Computed values

Calculations on the reaction O-H* + Mo(NtBu)2(NMe2)2 → O-Mo(NtBu)2(NMe2)* + HNMe2 (Mo(NtBu)2(NMe2)2 = bis(tert-butylimido)bis(dimethylamido)molybdenum) at a full inhibitor layer of (dimethylamino)trimethylsilane (bound by SiMe3(NMe2) + H* → SiC3H9* + C2H7N; 2.8 per nm²) on non-crystalline SiO2 with 4.1 surface OH groups per square nanometer (10 Pa gas pressure, 1.45 nm² cell) with transition-state theory on r2SCAN+rVV10 (remark: not checked against measurements; one patch of a glass that a learned potential made; the slab has a lower form; with estimated vibrations) yield a log10 of the net rate per site in s⁻¹ at 150 °C, ignoring competing reactions of -26.4, a log10 of the net rate per site in s⁻¹ at 250 °C, ignoring competing reactions of -22.9 and a log10 of the net rate per site in s⁻¹ at 350 °C, ignoring competing reactions of -20.5.
Calculations on the reaction N-H* + Ta(NMe2)5 → N-Ta(NMe2)4* + HNMe2 (Ta(NMe2)5 = pentakis(dimethylamido)tantalum) on a-Si3N4 surface bearing 4.3 NH2 groups and 4.3 NH groups per nm² (10 Pa gas pressure, 1.16 nm² cell) with transition-state theory on rev-vdW-DF2//r2SCAN+rVV10 (remark: this method missed its lab check on sticking probabilities; its edge-sharing tetrahedra may be unusually reactive; one patch of a glass that a learned potential made; the slab has a lower form) yield a log10 of the net rate per site in s⁻¹ at 150 °C, ignoring competing reactions of -0.9, a log10 of the net rate per site in s⁻¹ at 250 °C, ignoring competing reactions of -1.4, a log10 of the net rate per site in s⁻¹ at 350 °C, ignoring competing reactions of -1.7 and a log10 of the net rate per site in s⁻¹ at 450 °C, ignoring competing reactions of -1.9.